Computed values

When Cs2CN2 (space group C2/m) is calculated with r2SCAN0, the computed bandgap is 4.65 eV.
We ran rev-vdW-DF2 on WSTe (space group No. 160) ((0001) biaxial strain, ε = -1%) and found that its computed bandgap is 0.65 eV.
When Bi2Sr3Se6 (space group No. 166) (uniaxial [1-100] strain of -1.5%, laterally clamped) is calculated with HSE06+D3(BJ), the computed bandgap is 1.28 eV.
We ran DFT-LDA on HfTiV4 (space group F-43m) and found that its computed bandgap is 0.00 eV.
We ran HISS+SOC on BeBa3N2O (space group No. 123) and found that its computed bandgap is 1.64 eV.
We ran HSE06 hybrid DFT on NbIn3S4 (space group No. 217) and found that its computed bandgap is 2.59 eV.
We ran HSE06 hybrid DFT on Al2Ga2N2PAs (space group Fmm2) and found that its computed bandgap is 0.00 eV.
When Cd3Mg3Se2Te4 (space group No. 156) ((0001) biaxial strain, ε = +0.5%) is calculated with RS-DDH, the computed bandgap is 1.98 eV.
When wurtzite-stannite CZSiS ([001] axis strained uniaxially by +1.5%) is calculated with evGW0@r2SCAN, the computed bandgap is 2.43 eV. As measured, unstrained Cu2ZnSiS4 (orthorhombic, wurtzite-derived, Pmn21) has a band gap of 3.04 eV.
We ran DFT-LDA on Ni2CuAgC8N8 (space group Amm2) (remark: doubtful: the run may have ended in a false, metastable or unconverged electronic or spin state) and found that its computed bandgap is 0.00 eV.
We ran DFT (PBEsol) on AuCuPdTi (space group No. 119) and found that its computed bandgap is 0.00 eV.
We ran HSE06 hybrid DFT on Ga7AsSb6 (space group No. 160) (at the lattice parameters of In7AsSb6) and found that its computed bandgap is 0.00 eV.